DFT results

[HSE06] α-Al₂O₃ in No. 167, H_O center, charge -1, H relaxed off the site, like an interstitial beside a vacancy: H–Al distance (4th nearest Al among the neighbors of H and of its original site) = 2.60 angstrom, longitudinal spring constant between hydrogen and its 4th nearest aluminum atom among the neighbors of its relaxed and initial positions = -0.1 eV/Å², H–Al distance (5th nearest Al among the neighbors of H and of its original site) = 3.49 angstrom, longitudinal spring constant between hydrogen and its 5th nearest aluminum atom among the neighbors of its relaxed and initial positions = -0.7 eV/Å²
[r2SCAN] zinc-blende AlAs, H_As center, charge +2, H relaxed off the site: d(H–Al) for the 2 closest Al neighboring H or its starting site = 1.92 angstrom, H–Al stretching force constant for the 2 nearest Al atoms among the neighbors of H and of its initial site = 0.2 eV/Å², H···Al contact distance for the 3rd to 4th closest of the Al atoms adjacent to H or to its site before relaxation = 3.67 angstrom, stretching constant k(H–Al) for the 3rd–4th nearest Al among atoms neighboring H or its starting site = -0.2 eV/Å²